Compound & Space group & Theory & Mean atomic volume [Å³/atom] \\
\hline
Zr$_5$Ga$_3$ & #193 & r²SCAN & 20.4 \\